First-principles data

InAg4Sr in F-43m, cubic, same cell size and shape as SrPt4In; HSE06; density of states N(E) averaged over approximately E_F ± 0.2 eV 0.387 states/eV per atom
ZnTe in P63/mmc; r2SCAN+SOC; density of states N(E) averaged over approximately E_F ± 0.4 eV 0.287 states/eV per atom
In2SeS in P2/m, monoclinic; PET-OMAD-S (machine-learned potential) (remark: doubtful: it relaxed to a cell whose proportions differ from the given one's by over 8%; without LO-TO splitting); highest phonon wavenumber at q = 0 (without LO–TO splitting) 296 cm^-1
Ir2RbAs2 in I4/mmm, tetragonal; PET-MAD-S 1.6 (machine-learned potential) (remark: without LO-TO splitting); highest phonon wavenumber at q = 0 (without LO–TO splitting) 265 cm^-1
SiGeN2O in P1, +1.5% biaxial strain in the (001) plane; PBEsol; E_strained − E_unstrained 3.893 meV/atom; average in-plane normal stress (+ tensile, − compressive) 3.489 GPa
NbLa2KO6 in C2/m, monoclinic, (010) plane strained biaxially by +3%; Hartree-Fock; E_strained − E_unstrained 16.62 meV/atom; average in-plane normal stress (+ tensile, − compressive) 4.895 GPa
Pb4GeTe5 in I4/mmm, tetragonal; MACE-MPA-0 (machine-learned potential); E_f -0.34 eV/atom
Ga2CuPd in P4/mmm, tetragonal; PBEsol; softest optical mode frequency at q = 0 (negative if unstable) 74.77 cm^-1